r2SCAN+rVV10 predicts that a (021)-oriented surface of Sr2ZnSbP [Cmc21] (remark: may be polar) has a surface energy γ of 0.9 J m⁻².